MoO5Sr2 in #1
functional: r2SCAN
electron mass (along a): 1.8 m_e
electron mass (at 10° from b): 16 m_e
electron mass (at 10° from the normal to the ab plane): 40 m_e

Br4HIr in #15
functional: r²SCAN+rVV10
electron mass (along [101]): 0.57 m_e
electron mass (at 4° from [10−1]): 10 m_e
electron mass (along b): 11 m_e

Br4PbZn in #141
functional: r²SCAN+rVV10
electron mass (in the ab plane): 0.46 m_e
electron mass (along c): 4.6 m_e

IrO6PuSr in #163
functional: r2SCAN
electron mass (in the ab plane): 3.7 m_e